DFT results

When Mg₄RhCu intermetallic in P4/mmm is calculated with DFT (r2SCAN), the E_form is -0.24 eV/atom.

When NbTiSi₂ (niobium titanium silicide) in Amm2 is calculated with r²SCAN+SOC, the E_form is -0.71 eV/atom.